{"compound": "ScTiIn", "space_group": "Cmcm, orthorhombic", "method": "PBEsol+DMFT", "max. long-lived d moment (PM state) [μ_B]": 1.208, "maximum instantaneous local moment of a d shell [μ_B]": 1.939}
{"compound": "Cd₄ZnS₃Se₂", "space_group": "Imm2, orthorhombic", "method": "DFT (r2SCAN)", "effective mass of electrons [m_e]": 0.13}
{"compound": "Y2CuIr", "space_group": "P4/mmm", "method": "optB88-vdW", "remark": "doubtful: it includes the strain energy of another functional's geometry", "mixing enthalpy with respect to Pm3̄m YIr and Pm3̄m YCu [meV atom⁻¹]": -41.09}
{"compound": "Sr₄Sb₂O", "space_group": "I4mm, tetragonal", "system": "(001) in-plane biaxial strain of -1.2%", "method": "DFT (r2SCAN)", "strain energy per atom [meV atom⁻¹]": 2.675, "average in-plane normal stress (+ tensile, − compressive) [GPa]": -1.183}
{"compound": "Ta₃In", "space_group": "Pm3̄n, cubic", "method": "MS-PBEl", "average DOS within approximately ±0.2 eV of the Fermi level [states/eV per atom]": 1.384}
{"compound": "HfZrTaCu", "space_group": "I4/mmm", "method": "rev-vdW-DF2", "remark": "doubtful: it includes the strain energy of another functional's geometry", "formation energy per atom [eV/atom]": 0.05}
{"compound": "Heusler Co2MnGa", "space_group": "Fm-3m", "system": "+4.5% uniaxial strain along [111]", "measured": "unstrained Co2MnGa (L21, Fm-3m): ordered moment = 3 μB (for Mn)", "method": "DFT (PBEsol)", "average DOS within approximately ±0.2 eV of the Fermi level [states/eV per atom]": 0.591, "average vF [10⁵ m/s]": 1.896, "degree of spin polarisation around EF [%]": 70.99, "max. atomic spin moment ms [μ_B]": 2.683, "strain energy per atom [meV atom⁻¹]": 23.66, "σ_uniaxial (tensile > 0) [GPa]": 14.17}
{"compound": "Mg2Sc2S2Se3", "space_group": "P-3m1", "method": "PET-OMat-S+D3(BJ) (machine-learned potential)", "lowest zone-center optical phonon frequency (negative if imaginary) [cm⁻¹]": -27.59}
{"compound": "L10 TaIr", "system": "+1% [100] uniaxial strain", "method": "DFT (PBEsol)", "remark": "without LO-TO splitting", "highest phonon wavenumber at q = 0 (without LO–TO splitting) [cm⁻¹]": 177}
{"compound": "LiTlBr₂", "space_group": "Cmcm, orthorhombic", "method": "DFT (r2SCAN)", "formation energy per atom [eV/atom]": -1.44}
{"compound": "LiCu₂BiS₄", "space_group": "I4̄2m, tetragonal", "method": "DFT (r2SCAN)", "formation energy per atom [eV/atom]": -0.49}
{"compound": "Ga₃B₂NAs₄", "space_group": "R3m, rhombohedral", "method": "DFT (LDA)", "average DOS within approximately ±0.2 eV of the Fermi level [states/eV per atom]": 0.073}
{"compound": "Ca₂HgZnSe₄", "space_group": "R3m, rhombohedral", "method": "DFT (PBEsol)", "remark": "doubtful", "direction-averaged optical dielectric constant": 6.898, "direction-averaged n(0)": 2.626}
{"compound": "Hf2ZrRh", "space_group": "P4/mmm", "method": "hybrid DFT (HSE06)", "θD from elastic constants [K]": 275.8}
{"compound": "NaLiAu2F8", "space_group": "C2/m", "system": "+1.2% biaxial strain in the (001) plane", "method": "hybrid DFT (HSE06)", "theoretical bandgap [eV]": 4.54}
{"compound": "LuTeH", "space_group": "P-6m2", "method": "WC", "theoretical bandgap [eV]": 1.27}